Simulation summary

one HCl molecule on free-standing graphene with a hexagonal pore made by removing one C6 ring, physically adsorbed
functional: RPBE-D3(0) on r2SCAN+rVV10 geometries
remark: the molecule can also react with the sheet
magnitude of the largest atomic moment opposing the main one, in its PAW sphere: 0.52 μ_B
m_max in the PAW sphere: 0.52 μ_B